- AuCu5Sn4Bi2 in Cm, -2.25% biaxial strain in the (001) plane, other dimensions held: PET-OMAD-S (machine-learned potential) elastic strain energy 12.21 meV per atom, average in-plane normal stress (+ tensile, − compressive) -4.660 GPa
- SnZrGe4Si2O16 in Cm, No. 8, -2.4% uniaxial strain along [001]: rigid-ion Morse (force field) (remark: doubtful: the cell isn't fully relaxed) elastic strain energy 6.100 meV per atom, uniaxial stress σ (positive in tension) -8.267 GPa
- beta-quartz SiO2, +0.75% uniaxial strain along [1-100]: PET-OMat-S (machine-learned potential) elastic strain energy 0.329 meV per atom, uniaxial stress σ (positive in tension) 0.987 GPa
- cubic AlLaO3 in Pm-3m, No. 221, +1.5% biaxial strain in the (001) plane: PBEsol elastic strain energy 5.658 meV per atom, average in-plane normal stress (+ tensile, − compressive) 5.556 GPa
- rutile GeO2, +1.6% uniaxial strain along [100], other dimensions held: rigid-ion Morse (force field) elastic strain energy 3.160 meV per atom, uniaxial stress σ (positive in tension) 6.612 GPa
- AlScO3 in R3c, No. 161, +1% uniaxial strain along [1-100]: rigid-ion Morse (force field) elastic strain energy 0.926 meV per atom, uniaxial stress σ (positive in tension) 2.949 GPa
- Zn6MgO7 in Imm2, No. 44, +3% biaxial strain in the (001) plane, other dimensions held: rigid-ion Morse (force field) elastic strain energy 18.32 meV per atom, average in-plane normal stress (+ tensile, − compressive) 7.758 GPa
- HgZnCd4Te6 in Pm, No. 6, +2.25% uniaxial strain along [010], other dimensions held: PBEsol elastic strain energy 3.271 meV per atom, uniaxial stress σ (positive in tension) 1.423 GPa
- ZrO2 in P42/nmc, No. 137, -1% uniaxial strain along [100]: PET-OMAD-S (machine-learned potential) elastic strain energy 0.872 meV per atom, uniaxial stress σ (positive in tension) -2.493 GPa
- Al3InAs4 in Amm2, No. 38, -1.5% biaxial strain in the (010) plane, other dimensions held: r²SCAN elastic strain energy 5.974 meV per atom, average in-plane normal stress (+ tensile, − compressive) -2.727 GPa
- PbGeC2 in P-4m2, +1% uniaxial strain along [110]: PBEsol elastic strain energy 0.733 meV per atom, uniaxial stress σ (positive in tension) 1.663 GPa
- alpha-Li2O, +2.4% biaxial strain in the (001) plane: r2SCAN+D3(BJ) elastic strain energy 6.689 meV per atom, average in-plane normal stress (+ tensile, − compressive) 5.543 GPa
- TaBiCd2O6 in R-3, No. 148, -3% biaxial strain in the (0001) plane: MACE-MPA-0 (machine-learned potential) elastic strain energy 17.92 meV per atom, average in-plane normal stress (+ tensile, − compressive) -4.733 GPa
- Al2InGa2N5 in R3m, No. 160, -2% biaxial strain in the (0001) plane: SevenNet-l3i5 (machine-learned potential) elastic strain energy 12.94 meV per atom, average in-plane normal stress (+ tensile, − compressive) -10.89 GPa
- ZnTlY3P4 in P-43m, No. 215, -1.6% uniaxial strain along [111]: SevenNet-0 (machine-learned potential) elastic strain energy 0.262 meV per atom, uniaxial stress σ (positive in tension) -0.155 GPa
- NiPt2Co2Fe5 in P4/mmm, No. 123, -2% uniaxial strain along [110]: SevenNet-l3i5 (machine-learned potential) (remark: doubtful: it relaxed to a cell whose proportions differ from the given one's by over 8%) elastic strain energy 0.921 meV per atom, uniaxial stress σ (positive in tension) -1.226 GPa